First-principles data

| formula | symmetry | method | remark | formation energy referenced to the P4/nmm phases of CoPdSi and RuPdSi [meV/atom] |
|---|---|---|---|---|
| Co3RuPd4Si4 | I-42m, tetragonal | DFT-r2SCAN | doubtful: the cell and its end members may not have kept one structure | -10.59 |
| CoRuPd2Si2 | P-4m2 | BEEF-vdW | doubtful: it includes the strain energy of another functional's geometry | -11.59 |
| CoRu3Pd4Si4 | I-42m | HSE12s | doubtful: the cell and its end members may not have kept one structure | -150.4 |